[DFT-HSE06] Bi5LaO9 [No. 8]: mean hole mass within the layers in HSE06 = 1.79 mₑ